Calculated properties

Task: estimate the hybrid DFT (HSE06) result for an O-site vacancy near the SiO2 (nitrided)/SiC (4H, polar faces) interface (5.4 Å inside amorphous SiO2 from interface 2 between nitrided SiO2 and the (000-1) C face of 4H-SiC, 2-fold Si-coordinated site) (remark: one site in one model; a lower state of another sort isn't counted; not converged with the cell's size; this method missed its lab check).
Answer: Fermi level above the 4H-SiC VBM at which charge states +2 and 0 have equal formation energy 0.74 eV, thermodynamic charge-transition level ε(+2/0) below the conduction-band minimum of 4H-SiC 2.40 eV, +2/0 CTL referenced to the VBM of amorphous SiO2 3.05 eV and E_c − E(+2/0), amorphous SiO2 4.42 eV